DFT results

| Formula | Symmetry | Case | Theory | a-axis lattice constant [Å] | Unit-cell edge length c [Å] | Mean dopant-site bond length (CN = 4) [Å] | Relative change in volume per atom [%] |
|---|---|---|---|---|---|---|---|
| GeSi9 | R3m | As substituting for Si (site 8 of 9), 2.78% As | DFT (PBEsol) | 3.866 | 47.03 | 2.430 | 0.029 |